Computed values

With r2SCAN+rVV10, we obtain for Mg2TeS [I-42d] a mean on site force constant (Mg) of 95 N/m, a mean on site force constant (Te) of 102 N/m and a mean on site force constant (S) of 118 N/m.
Calculations on BaCaGe [P4/nmm] with r2SCAN meta-GGA yield a mean on site force constant (Ba) of 41 N/m, a mean on site force constant (Ca) of 71 N/m and a mean on site force constant (Ge) of 60 N/m.
Calculations on CuEuO₂ [R3̄m, no. 166] with r2SCAN meta-GGA yield a mean on site force constant (Eu) of 184 N/m, a mean on site force constant (Cu) of 198 N/m and a mean on site force constant (O) of 176 N/m.
With r2SCAN meta-GGA, we obtain for Os₃Ba₅O₁₅Cl [P6₃cm, no. 185] a mean on site force constant (Ba) of 89 N/m, a mean on site force constant (Os) of 1033 N/m, a mean on site force constant (Cl) of 25 N/m and a mean on site force constant (O) of 235 N/m.
With r2SCAN meta-GGA, we obtain for Mn₂SrAsP [I4mm, no. 107] a mean on site force constant (Sr) of 43 N/m, a mean on site force constant (Mn) of 122 N/m, a mean on site force constant (As) of 119 N/m and a mean on site force constant (P) of 118 N/m.
Calculations on Sn₂Mg₆Si [Immm, no. 71] with r2SCAN meta-GGA yield a mean on site force constant (Mg) of 63 N/m, a mean on site force constant (Sn) of 108 N/m and a mean on site force constant (Si) of 97 N/m.
With r2SCAN meta-GGA, we obtain for IrHoGe₂ [Immm, no. 71] a mean on site force constant (Ho) of 102 N/m, a mean on site force constant (Ir) of 224 N/m and a mean on site force constant (Ge) of 161 N/m.
Calculations on Al₂CTe [I4̄2d, no. 122] with r2SCAN meta-GGA yield a mean on site force constant (Al) of 182 N/m, a mean on site force constant (C) of 259 N/m and a mean on site force constant (Te) of 137 N/m.
With r2SCAN+rVV10, we obtain for In₃CuP₂Te₂ [P4̄m2, no. 115] a mean on site force constant (Cu) of 74 N/m, a mean on site force constant (In) of 131 N/m, a mean on site force constant (P) of 155 N/m and a mean on site force constant (Te) of 132 N/m.
Calculations on BiAsSe [Pnma, no. 62] with r2SCAN+rVV10 yield a mean on site force constant (Bi) of 93 N/m, a mean on site force constant (As) of 117 N/m and a mean on site force constant (Se) of 81 N/m.
With r2SCAN+rVV10, we obtain for ordered ZrSe₁.₅S₁.₅ [Pm, no. 6] a mean on site force constant (Zr) of 222 N/m, a mean on site force constant (Se) of 136 N/m and a mean on site force constant (S) of 147 N/m.
Calculations on ordered In₀.₂Ga₀.₈Sb [R3m, no. 160] with r2SCAN+rVV10 yield a mean on site force constant (In) of 136 N/m, a mean on site force constant (Ga) of 125 N/m and a mean on site force constant (Sb) of 148 N/m.
Calculations on PdZnF₆ [R3̄, no. 148] with r2SCAN meta-GGA yield a mean on site force constant (Zn) of 165 N/m, a mean on site force constant (Pd) of 753 N/m and a mean on site force constant (F) of 151 N/m.
Calculations on Ru₂MgO₈ [P1, no. 1] with r2SCAN+rVV10 yield a mean on site force constant (Mg) of 152 N/m, a mean on site force constant (Ru) of 940 N/m and a mean on site force constant (O) of 254 N/m.
Calculations on V3MoO6 [R3] with r2SCAN+U yield a mean on site force constant (V) of 273 N/m, a mean on site force constant (Mo) of 348 N/m and a mean on site force constant (O) of 199 N/m.
With r2SCAN+rVV10, we obtain for SnMnS₃ [Pnma, no. 62] a mean on site force constant (Mn) of 175 N/m, a mean on site force constant (Sn) of 82 N/m and a mean on site force constant (S) of 108 N/m.